Calculated properties

Within PBEsol, the (100) surface of CuMn4O8 (C2/m) (film thickness 3.8 Å) is found to have a density of electronic states g(E) within roughly 0.2 eV on either side of the Fermi level of 0.317 states/eV per atom, a spin polarization near the Fermi level of 99.55 % and a maximum atom-resolved spin moment of 2.795 μ_B.